Q: What does r²SCAN+rVV10 give for LiHoF4 (space group P2/m, monoclinic)?
A: The enthalpy of formation is -4.05 eV/atom.

Q: What does r²SCAN give for Rb3K2Au4Cl (space group R-3m, rhombohedral)?
A: The enthalpy of formation is -0.67 eV/atom.

Q: What does r²SCAN+rVV10 give for BiCuOSe (space group P4/nmm)?
A: The enthalpy of formation is -0.77 eV/atom.

Task: estimate the r²SCAN result for IrSb (space group P63/mmc, hexagonal).
Answer: enthalpy of formation -0.23 eV/atom

Task: estimate the PBE result for RbIF6 (space group R-3m, rhombohedral).
Answer: enthalpy of formation -1.91 eV/atom

Q: What does r²SCAN+U+rVV10 give for KVBr2F2 (space group P4/mmm)?
A: The enthalpy of formation is -2.29 eV/atom.

Q: What does r²SCAN+U give for Fe3Cr2F15 (space group C2/c, monoclinic)?
A: The enthalpy of formation is -2.80 eV/atom.

Q: What does r²SCAN+rVV10 give for NaY2I6 (space group P312, trigonal)?
A: The enthalpy of formation is -1.50 eV/atom.

Task: estimate the r²SCAN0 result for ordered K0.5Li0.5F (space group I-42d, tetragonal).
Answer: enthalpy of formation -3.05 eV/atom

Task: estimate the PBE result for SrSn4 (space group Cmcm, orthorhombic).
Answer: enthalpy of formation -0.32 eV/atom

Task: estimate the r²SCAN result for RbSn (space group P42/n).
Answer: enthalpy of formation -0.36 eV/atom

Task: estimate the r²SCAN result for SrLaNi2O6 (space group R32, rhombohedral).
Answer: enthalpy of formation -2.15 eV/atom